We ran HISS on a near-interfacial V_Ge center in a GeO2-on-Ge(001) stack (0.1 Å deep in the a-GeO2 layer measured from interface 2, bonded to 1 Ge and 3 O) (remark: one site in one model; includes a wider rearrangement of the stack; the carrier is trapped on other atoms nearby; not converged with the cell's size; the same calculation in HSE06 missed its lab check) and found that its effective U for charge state +1 is -0.50 eV.

We ran PBEsol ΔSCF on r2SCAN geometries on a silicon dopant on an yttrium site paired with an oxygen vacancy in bixbyite yttria (charge -3, on the Y site with 6 O at 2.25 to 2.33 Å, atom: O with 1 Si at 1.77 Å and 3 Y at 2.23 to 2.35 Å, 1.8 Å from the defect) (remark: such values missed their lab check) and found that its binding-energy shift of the O 1s photoemission peak from its position in the defect-free material is -0.18 eV.

When the ligand transfer F* + SiF2Cl2 → Cl* + SiF3Cl, which hands Cl to a top La atom (originally bonded to 9 F) on (0001) LaF3 (1.33 nm^2 surface supercell) is calculated with ωB97M-V//r2SCAN+rVV10 (remark: not checked against measurements), the lowest bound-state energy found, referenced to the separated reactants is -1.62 eV.

When the band of the bend of IrH bonded to 9 Ir and Si (the higher in wavenumber of 2 such; one mode per cell) at the reacting site before the step SiH2Cl* → SiH2* + Cl* (earlier: SiH2Cl2 dissociates at its bond to Cl) on bare Ir(111) surface (supercell cross-section 1.0 nm²) is calculated with rev-vdW-DF2 (remark: not checked against measurements; one H had left the Si atom beforehand, which the equation doesn't show), the absolute IR intensity A per cell (E-field perpendicular to the surface) is 1.8 km/mol.

We ran DFT-HSE06 on a tin dopant on a zirconium site in monoclinic zirconium dioxide (charge -1, spin 1/2, about C1 symmetry, nucleus: O with 3 Zr at 2.13 to 2.23 Å and 1 Sn at 2.34 Å, 2.34 Å from the atom with the most spin) (remark: this charge is never the stable one) and found that its Fermi contact hyperfine coupling a_iso of ¹⁷O is -50.2 MHz, its axial component of the ¹⁷O hyperfine tensor, (A∥ − A_iso)/2 is -7.16 MHz, its ¹⁷O C_Q is -1.02 MHz, its η is 0.36, its net spin within the atom's Voronoi cell is 0.061 electrons and its atomic s spin population ρ_s (PAW sphere) is 0.006 electrons.

We ran r2SCAN on HSE06 geometries on a lithium dopant on a zinc site paired with a zinc vacancy in zinc oxide (charge -1, spin 1, about C1 symmetry, nucleus: Zn with 4 O at 1.94 to 2.00 Å, 5.33 Å from the atom with the most spin) (remark: the isotropic part lacks core polarization) and found that its isotropic part of the zinc-67 hyperfine coupling is -8.92 MHz and its Zn-67 anisotropic HFCC A_dip (A∥ = A_iso + 2A_dip) is -0.88 MHz.

We ran LAK on r2SCAN geometries on Ge-substituted α-Ga2O3 (R-3c) ([Ge] = 1.3×10²¹ cm⁻³, 3.12% of Ga sites) (periodic dopants in the neutral charge state, lattice vectors of the r2SCAN-relaxed undoped host, spin-orbit effects omitted) (remark: not checked against measurements) and found that its Fermi level position above the CBM is 1.250 eV.

When a Ge atom (bonded to 1 N at 1.92 Å and 3 Ge at 2.43 to 2.54 Å; bonded to the added N; 1.9 Å into the Ge from the interface) at a Ge dangling bond (backed by three Ge) with N in place of the Ge (charge 0; 1.1 Å into the Ge from the interface) in a stack of Al2O3 on Ge(001) is calculated with PBEsol ΔSCF on HSE06 geometries (remark: atoms' shifts narrowly missed their lab check; one small model of the interface), the ΔBE(Ge 2p) vs. the interior mean of defect-free Ge is 0.08 eV, the initial-state part of ΔE_B(Ge 2p) w.r.t. the mean E_B of interior sites in the Ge with the defect absent is 0.04 eV and the Ge 2p BE shift due to core-hole screening, relative to the mean line inside the Ge in the absence of the defect is 0.04 eV.

When a beryllium dopant on a hafnium site in 1T-hafnium disulfide (using elemental reference phases for the atomic chemical potentials) is calculated with rev-vdW-DF2 with HSE06 band edges (remark: not checked against measurements), the defect formation enthalpy with the Fermi energy at midgap is 4.38 eV and the energetically most favorable charge state, Fermi level halfway between VBM and CBM is -2 e.

We ran PBEsol on HSE06 geometries on an O vacancy with added N (charge +5; 0.9 Å into the amorphous InGaZnO4 from the interface; nearest its centre are N at 0.0 Å, O at 1.2 Å and O at 1.3 Å) in a stack of amorphous SiO2 on an amorphous InGaZnO4 substrate (remark: atoms' shifts narrowly missed their lab check; one small model of the interface; includes a wider rearrangement of the stack; an unsure alignment; atoms move off their sites) and found that its initial-state O 1s XPS shift produced by the defect at a single atomic site 1.2 Å from its center is 2.59 eV, its initial-state O 1s XPS shift produced by the defect at a single atomic site 1.3 Å from its center is 2.38 eV, its initial-state In 3d XPS shift produced by the defect at a single atomic site 2.5 Å from its center is 0.96 eV, its initial-state O 1s XPS shift produced by the defect at a single atomic site 2.6 Å from its center is 0.76 eV, its initial-state Zn 2p XPS shift produced by the defect at a single atomic site 2.8 Å from its center is 0.69 eV and its initial-state O 1s XPS shift produced by the defect at a single atomic site 2.9 Å from its center is 0.16 eV.

When the reaction Si-N-H* + Si2Cl6 → Si-N-Si(SiCl3)Cl2* + HCl (next cycle's ligand exchange; following N-H* + SiCl4 → N-SiCl3* + HCl and then N-SiCl3* + NH3 → N-SiCl2(NH2)* + HCl and then N-SiCl2(NH2)* + NH3 → N-SiCl(NH2)2* + HCl and then N-SiCl(NH2)2* + NH3 → N-Si(NH2)3* + HCl; the grafted Si is bonded to one NH of the surface; SiCl3 = trichlorosilyl) on β-Si3N4(0001) with respective NH2 and NH surface densities of 6.0 and 6.0 nm⁻² (slab area 1.50 nm² per cell) is calculated with HSE06-D3(BJ)//r2SCAN+rVV10 with a CCSD(T) cluster correction (remark: r2SCAN+rVV10 missed its lab check on barriers), the intrinsic activation energy (adsorbed state to transition state) is 0.39 eV, the E(TS) − E(separated reactants) is -0.66 eV, the backward activation energy from the adsorbed product complex is 0.18 eV and the largest energy rise from any state to any later state along the reaction coordinate, including product desorption is 0.53 eV.

When polar orthorhombic (Pca21) HfO2 with Al on 6.25% of the cation sites and Mo on 3.12% of the cation sites (zero stress, single Hf29Al2MoO64 SQS, homogeneous polarization switching via Pbcm, O ions crossing the cation planes) is calculated with DFT-PBEsol (remark: the same calculation in r2SCAN+rVV10 missed its lab check; real films switch at far lower fields), the intrinsic switching field from the maximum slope of the energy path, forward is 16.4 MV/cm and the intrinsic coercive field from the maximum slope of the switching path, backward is 15.2 MV/cm.